DFT results

formula, symmetry, method, remark, result
Mn2InC2, Cmmm, r2SCAN, not the ground state, density of states within about 0.2 eV of the Fermi level 0.349 states/eV per atom; spin polarisation near the Fermi level 9.39 %; largest spin moment on one atom 3.666 μB
Ba2TiTaO6, P4/mmm, HSE06, -, density of states within about 0.2 eV of the Fermi level 0.201 states/eV per atom